Calculated properties

PdCoSi in P4/nmm, tetragonal / r²SCAN / net spin moment: 0.10 μ_B/atom
Nd2CuScS5 in Cmc21 / r²SCAN shifted to the HSE06 gap (remark: 4f levels left out) / computed blueshift of the absorption onset from the bandgap: 0.50 eV / optical absorption edge at 10 μm⁻¹ (direct transitions only): 1.63 eV / direct absorption coefficient at 589 nm: 8.4 per μm / theoretical maximum power conversion efficiency of a 0.5 μm thick solar cell from direct absorption: 21.7 %
Heusler SnCuNi₂ / r²SCAN / 3d orbital population per Ni atom (occupied states): 9.0 / normalized first moment of the occupied Ni 3d projected density of states about E_F: -1.85 eV / 3d orbital population per Cu atom (occupied states): 9.8 / normalized first moment of the occupied Cu 3d projected density of states about E_F: -3.05 eV / 5s orbital population per Sn atom (occupied states): 1.4 / normalized first moment of the occupied Sn 5s projected density of states about E_F: -8.78 eV
Pu₂LaNa₃S₆ in C2/m, monoclinic / r²SCAN / Pu atomic magnetic moment μ(Pu): 4.74 Bohr magnetons
CaSn2S4 in Ama2 / HSE / computed direct gap E_g^dir: 2.36 eV / computed E_g (with SOC): 1.89 eV / computed minimum direct band gap with spin-orbit coupling: 2.22 eV
ZnAu₄Mg₂ in C2/m, monoclinic / r²SCAN / ε_1 at 633 nm: -19 / ε_2 at 633 nm: 12
Bi₃O₅ in C2/m, monoclinic / r²SCAN / ε_1 at 633 nm: 5.4 / ε_2 at 633 nm: 0.80
SrNiPdAs2 in I-4m2 / r²SCAN / intensity reflection coefficient at 450 nm: 38 % / intensity reflection coefficient at 550 nm: 49 % / intensity reflection coefficient at 633 nm: 49 % / intensity reflection coefficient at 650 nm: 49 %
Rh3Pt2B2 in C2/m / r²SCAN / atomic volume: 12.3 Å3/atom
La₂AsN in P2/c, monoclinic / r²SCAN+rVV10 / density-of-states mass of conduction electrons: 1.0 m_0 / N_C (300 K): 2.7e+19 cm^-3 / energy difference between the first and second conduction bands: 0.17 eV / hole effective mass: 0.52 m_0 / DOS effective mass m*_DOS (holes): 0.74 m_0 / N_V (300 K): 1.6e+19 cm^-3
Ca2Pd6Ge in C2/m / r²SCAN / N(E_F): 0.25 per eV per atom
RuY₂LaCa in P4/mmm, tetragonal / r²SCAN / single-crystal elastic constant C11: 80.0 GPa / single-crystal elastic constant C12: 34.6 GPa / single-crystal elastic constant C13: 25.2 GPa / single-crystal elastic constant C33: 64.0 GPa / single-crystal elastic constant C44: 18.7 GPa / single-crystal elastic constant C66: 17.4 GPa